Calculated properties

Compound & Symmetry & System & experiment & Theory & Remark & Result \\
\hline
Ni$_{2}$HfSi (101) & Pnma, #62 & - & - & DFT-r2SCAN & on (101), S nearest to Hf and Ni, H to Si & dissociation barrier of adsorbed H$_{2}$S (r2SCAN) 0.20 eV; DFT-r2SCAN transition-state energy for bond cleavage in H$_{2}$S -0.806 eV \\
HgZn3Se4 & Pmn21 & - & - & the study of doping limits (r2SCAN, against HSE06's band edges) & - & n-type doping limit below the conduction band minimum -0.02 eV; E$_{F}$ − E$_{V}$ at the p-type doping limit -0.46 eV; lesser of the p-type doping limit above E$_{V}$ and the n-type doping limit below E$_{C}$ -0.46 eV \\
BaPbTi$_{2}$O$_{6}$ & Amm2, #38 & - & - & DD-r2SCANH with spin-orbit coupling & - & calculated VBM–CBM gap 3.60 eV \\
C$_{4}$O$_{2}$S$_{4}$ & P2$_{1}$/c, #14 & - & - & r2SCAN+rVV10 & - & lattice energy 101.3 kJ mol⁻¹ \\
Y$_{12}$Re$_{5}$C$_{15}$ & P-62m, #189 & - & - & DFT-r2SCAN & the magnetic order is undecided & maximum magnetic moment on an individual atom 0.02 Bohr magnetons; saturation magnetisation μ_0M_s 0.02 T; spin polarization ratio at the Fermi energy (absolute value) 49 % \\
pyrite-type ZnSe2 & Pa-3 & - & - & DFT-HSE06 & - & calculated direct band gap 1.95 eV; calculated fundamental gap including spin–orbit effects 1.65 eV \\
Cu3SbTe4 & I-42m & - & - & DFT-r2SCAN & - & net magnetization 0.00 μB/atom \\
KMgSbTe$_{3}$ & P2$_{1}$/m, #11 & - & - & r2SCAN+rVV10 & - & bulk modulus B$_{0}$ 18 GPa \\
AlSiSe & R-3m & - & - & r2SCAN+rVV10 & - & calculated VBM–CBM gap 1.39 eV \\
lithium gadolinium double molybdate & P2/c, #13 & - & - & DFT-r2SCAN & - & bulk modulus B$_{0}$ 88 GPa \\
Rh$_{4}$GaSi$_{3}$ & R3, #146 & - & - & DFT-r2SCAN & - & bulk modulus B$_{0}$ 192 GPa \\
Ag$_{6}$Cd$_{2}$Sn & P-1, #2 & - & - & r2SCAN+rVV10 & - & elongation of the Wulff shape 1.01; flatness of the Wulff polyhedron 1.04; ⟨γ⟩_Wulff 1.012 J/m²; formation energy E$_{f}$ of 5 nm NPs 0.119 eV atom⁻¹; sphericity (Wulff construction) 0.94 \\
yttrium cyanamide & C2/m, #12 & - & - & DFT-r2SCAN & - & E$_{f}$ -0.94 eV atom⁻¹ \\
rhombohedral antimony tritelluride & - & - & band gap = 0.3 eV (rhombohedral) & HSE06 with spin-orbit coupling & - & calculated VBM–CBM gap 0.00 eV \\
pseudowollastonite-type strontium metagermanate & - & - & SrGeO3 (triclinic, P-1): density = 4.47 g/cm³ (direct density measurement) & DFT-r2SCAN & - & theoretical density 4.33 g/cc; formation energy ΔE$_{cp}$ relative to the most competing phases -35 meV/atom; cohesive energy (E$_{coh}$) 5.36 eV atom⁻¹ \\
Ba6GeO2 & C2/m & - & - & r2SCAN+rVV10 & - & V/N 37.9 Å3/atom \\
Fe2Ni5Ga & Cmmm & - & - & DFT-r2SCAN & - & theoretical density 8.75 g/cc; formation energy ΔE$_{cp}$ relative to the most competing phases 43 meV/atom; cohesive energy (E$_{coh}$) 4.58 eV atom⁻¹; electronic density of states at the Fermi level N(E$_{F}$) 0.68 per eV per atom \\
LaCeNiPt & Amm2, #38 & - & - & DFT-r2SCAN & the magnetic order is undecided & net magnetization 0.29 μB/atom \\
FeNiAs$_{4}$ & P2/m, #10 & - & - & DFT-r2SCAN & - & V/N 15.7 Å3/atom \\
BaMgO2 & P3121 & interstitial Cl & - & the study of a defect (r2SCAN, against HSE06's band edges, with one trapped carrier's self-interaction removed) & - & formation energy of the defect with the Fermi level at mid-gap, under growth conditions that favour it 1.75 eV; chlorine interstitial defect formation energy relative to the pure element, with the Fermi level at midgap -0.62 eV \\
Ca$_{3}$SnSe$_{4}$ & P4/mmm, #123 & - & - & evGW0 from r2SCAN & - & smallest direct gap from eigenvalue self-consistent GW0 0.97 eV \\
MnFe$_{8}$ (105) & I4/mmm, #139 & - & - & DFT-r2SCAN & - & E$_{surf}$ 2.46 J/m² \\
CdIn$_{2}$Se$_{2}$S$_{2}$ & F-43m, #216 & - & - & DFT-r2SCAN & - & G 21 GPa; Young modulus 57 GPa \\
Ca$_{2}$Sb & I4/mmm, #139 & - & - & r2SCAN+rVV10 & - & net magnetization 0.00 μB/atom \\
La$_{6}$RuBi$_{2}$ & P-62m, #189 & - & - & r2SCAN+rVV10 & - & theoretical density 7.84 g/cc; formation energy ΔE$_{cp}$ relative to the most competing phases 52 meV/atom; cohesive energy (E$_{coh}$) 4.81 eV atom⁻¹; electronic density of states at the Fermi level N(E$_{F}$) 0.75 per eV per atom \\
cyclooctasulfur oxide & Pca2$_{1}$, #29 & - & - & r2SCAN+D4 & - & G 7 GPa; Young modulus 17 GPa \\
gadolinium disilicate & P-1, #2 & - & - & DFT-r2SCAN & the magnetic order is undecided & net magnetization 0.00 μB/atom \\
CoSb3 & Im-3 & - & band gap = 0.2 eV (skutterudite, approximate) & r2SCAN+rVV10 & - & calculated VBM–CBM gap 0.49 eV \\
BiSnO$_{2}$Cl & I4mm, #107 & scheme: MBD-FI, parts: layers & - & HSE06+TS (on r2SCAN+rVV10's structures) & - & interlayer binding energy at the HSE06+TS level 24.2 meV Å⁻² \\
Th$_{3}$Ni$_{3}$Sn$_{4}$ (110) & I-43d, #220 & - & - & DFT-r2SCAN & - & oxygen adsorption energy calculated with the r²SCAN functional -2.39 eV; carbon adsorption energy calculated with the r²SCAN functional 2.20 eV; r2SCAN-calculated ΔΔE_ads(C − O) 4.59 eV \\
Zn$_{8}$MnTa$_{15}$N$_{32}$ (100) & P1, #1 & - & - & DFT-r2SCAN & - & E$_{surf}$ 1.41 J/m² \\
Cu$_{3}$GaO$_{6}$ & Cmmm, #65 & - & - & DFT-r2SCAN & - & net magnetization 0.00 μB/atom \\